Pb3TiO5 in Pmc21 | DFT-r2SCAN | binding energy of a hydrogen-like acceptor: 54.1 meV | orbital radius of a hydrogen-like acceptor: 6.1 Å | binding energy of a hydrogen-like donor: 25.5 meV | orbital radius of a hydrogen-like donor: 12.8 Å | static permittivity that screens a point charge: 21.8
Cd15CaGe15SiAs32 in No. 1 | HSEsol | density: 5.48 g/cm³ | energy above competing phases: 51 meV/atom
Mo3MgSe4 in No. 1 | DFT-r2SCAN | magnetic moment: 0.0 μB per atom
Nb2CP MAX phase | DFT-r2SCAN | bulk modulus: 233 GPa